DFT results

Task: estimate the PBEsol result for Ru1 Ti2 Zr1 in P4mm, no. 99.
Answer: elastic Debye temperature 376.8 K

Q: What does TM give for Ba2 Cu1 Sn2 Zn1 in P-6m2, no. 187?
A: The density of states within about 0.2 eV of the Fermi level is 0.493 states/eV per atom.

Q: What does PET-OMAD-S (machine-learned potential) give for vacancy-ordered double perovskite cesium zirconium iodide?
A: The volume is 42.3 Å³ per atom.

Q: What does r2SCAN give for Al2 As3 Ga4 Sb3 in P3m1, no. 156?
A: The volume is 25.8 Å³ per atom.

Q: What does PBEsol give for Cu4 Sb1 Sn1 in C2/m, no. 12 (in the unit cell of Au4SnSb)?
A: The calculated band gap is 0.00 eV.

Task: estimate the PBEsol result for Al1 As2 In2 P1 in Cm, no. 8.
Answer: bulk modulus 65 GPa

Task: estimate the PBEsol result for Cd1 Hg1 Se3 Te1 Zn2 in P1, no. 1.
Answer: longitudinal speed of sound in a polycrystal 3.583 km/s, transverse speed of sound in a polycrystal 1.783 km/s and elastic Debye temperature 199.8 K

Q: What does PET-OMAD-S (machine-learned potential) give for As4 Cd2 Si1 Sn1 in I-4, no. 82?
A: The bulk modulus is 58 GPa.

Task: estimate the PBEsol result for Cu2 Pd1 Ti3 in P4/mmm, no. 123 (remark: without LO-TO splitting).
Answer: highest zone-center phonon frequency 249 cm⁻¹

Q: What does HSE06+D3(BJ) give for Br1 I1 Nb1 Te2 in P-1, no. 2 (remark: without LO-TO splitting)?
A: The highest zone-center phonon frequency is 277 cm⁻¹.

Q: What does PET-OMat-S+D3(BJ) (machine-learned potential) give for Al4 In1 Sb5 in Cm, no. 8?
A: The bulk modulus is 51 GPa.

Q: What does HSE06 give for Ag2Ni3Zn in P4/mmm (remark: doubtful: it relaxed to a cell whose proportions differ from the given one's by over 8%; without LO-TO splitting)?
A: The highest zone-center phonon frequency is 234 cm⁻¹.

Task: estimate the PBEsol result for Au2 S1 Se3 Si1 Sr1 in P1, no. 1.
Answer: calculated smallest direct gap 1.088 eV

Task: estimate the PBEsol result for Zn5 Zr1 in Cmmm, no. 65.
Answer: lowest optical phonon at the zone centre (negative if imaginary) 88.28 cm⁻¹

In the lab, CuInS2 (I-42d) shows a band gap of 1.5 eV (chalcopyrite).
Task: estimate the HSE06 result for chalcopyrite copper indium sulfide.
Answer: calculated smallest direct gap 1.291 eV

Task: estimate the HSE06 result for Pb4SnS4Se in R-3m (remark: doubtful).
Answer: hole mass (harmonic mean over directions) 0.123 m_e